Calculated properties

1. antipolar orthorhombic (Pbca) Hf0.5Zr0.5O2 with Sn on 6.25% of the cation sites, clamped to the polar phase's (001) plane at +2% biaxial strain, in its own lowest orientation, one quasi-random Hf15Zr15Sn2O64 cell: r2SCAN+rVV10 effective coordination number (ECN) of Sn 6.8, average length of bonds to Sn 2.147 angstrom, effective coordination number (ECN) of Hf 6.8, average length of bonds to Hf 2.150 angstrom, effective coordination number (ECN) of Zr 6.8, average length of bonds to Zr 2.162 angstrom